First-principles data

α-cristobalite SiO2(101) with 4.9 single silanols per nm², band of the antisymmetric C-H stretch of CH3 bonded to C (the higher in wavenumber of 2 such; one mode per cell) at the reacting site after the step O-MoCl4* + BEt3 → O-MoEtCl3* + BEt2Cl (earlier: MoCl5 binds at O-H and loses Cl as HCl), 1.6 nm² cell by rev-vdW-DF2 (remark: the product may have lower forms) -> average bond length for the stretching mode 1.103 Å